Simulation summary

- α-cristobalite SiO$_2$(101) surface with a single-silanol density of 4.9 nm⁻², reaction O-V(NMe2)3* → O-V(NMe2)(NMeCH2)* + HNMe2 (hydrogen transfer between ligands; following O-H* + V(NMe2)4 → O-V(NMe2)3* + HNMe2; the grafted V is bonded to one O of the surface), surface cell area 1.63 nm²: ωB97M-V//r2SCAN+rVV10 with a CCSD(T) cluster correction (remark: not checked against measurements; the reference surface isn't in its lowest form) activation barrier from the start of the path 1.80 eV, reverse barrier from the adsorbed products 1.21 eV, overall reaction barrier, maximum energy rise from any state to a subsequent state, including product desorption 1.80 eV
- RhAl [Pm-3m], in tension along [111], other stresses relaxed: r²SCAN transverse strain along [1$\bar{1}$0] at 15% tensile strain -3.6 %